Q: What does optB86b-vdW give for TeS$_{2}$ (P$\bar{3}$m1)?
A: The formation energy is 0.03 eV atom⁻¹.

Task: estimate the r2SCAN meta-GGA result for Ti$_{5}$Si$_{3}$C (P6$_{3}$/mcm).
Answer: formation energy -0.87 eV atom⁻¹

Q: What does r2SCAN meta-GGA give for GeSi$_{3}$C$_{4}$ (I$\bar{4}$2m)?
A: The formation energy is -0.13 eV atom⁻¹.

Q: What does r2SCAN+rVV10 give for ZnGaIO$_{6}$ (P4$_{2}$nm)?
A: The formation energy is -1.16 eV atom⁻¹.

Task: estimate the r2SCANh result for Ti$_{15}$Sn$_{4}$WO$_{40}$ (P1).
Answer: formation energy -2.97 eV atom⁻¹

Q: What does r2SCAN meta-GGA give for La11AgNb4O28 (P1)?
A: The formation energy is -3.35 eV atom⁻¹.

Q: What does r2SCAN+rVV10 give for CsNb$_{16}$Si$_{4}$Te$_{16}$ (P4/m)?
A: The formation energy is -0.75 eV atom⁻¹.

Q: What does r2SCAN meta-GGA give for Ca$_{10}$Al$_{3}$Ti$_{4}$Ta$_{3}$Si$_{10}$O$_{50}$ (P$\bar{1}$)?
A: The formation energy is -3.29 eV atom⁻¹.

Task: estimate the r2SCAN+rVV10 result for Mg$_{14}$SiTe$_{16}$ (Cmm2).
Answer: formation energy -0.90 eV atom⁻¹

Task: estimate the r2SCAN meta-GGA result for NaNbN$_{2}$ (C2/c).
Answer: formation energy -1.00 eV atom⁻¹

Q: What does HSE06 hybrid DFT give for ZnGaZrN$_{3}$ (P6$_{3}$mc)?
A: The formation energy is -0.85 eV atom⁻¹.

Q: What does r2SCAN meta-GGA give for TaPt (P4/mmm)?
A: The formation energy is -0.69 eV atom⁻¹.